First-principles data

At the PBEsol+DMFT level, Rh₂SrSiGe (space group I4mm, No. 107) shows a largest long-lived d-shell local moment in the paramagnetic state of 0.000 Bohr magnetons, a highest instantaneous on-site magnetic moment of the d electrons of 1.151 Bohr magnetons and a quasiparticle mass enhancement of 1.043.

At the r2SCAN meta-GGA level, Al₇As₄Sb₃ (space group R3, No. 146) (+1.6% uniaxial strain along [0001]) shows an atomic volume of 25.8 Å^3/atom.